intermetallic Co$_{2}$Cu$_{2}$Al$_{3}$ in I4mm by optB88-vdW (remark: doubtful: it includes the strain energy of another functional's geometry) => formation energy -0.33 eV per atom
Ti6NiAl in Pm-3, -1% biaxial strain in the (001) plane by hybrid DFT (HSE06) => calculated band gap 0.00 eV
molybdenum disilicide (MoSi$_{2}$) in Pnma by optB88-vdW => calculated band gap 0.00 eV
ordered Sn$_{0.5}$Si$_{2.5}$N$_{4}$ in Pm, +4.5% [010]/[001] shear strain by DD-RSH-CAM (remark: doubtful: differences from other cells or methods may come from unequal k-meshes, smearings or other settings) => calculated smallest direct gap 5.654 eV